Simulation summary

InVC2 [P3m1], neutral point defect Va_V, 36-atom cell by PBEsol (remark: doubtful: the moment doesn't fit the electron count, so bands are partly filled on this k-mesh) → total spin moment per cell 1.444 μB, largest local spin magnetic moment μ_spin 0.098 μB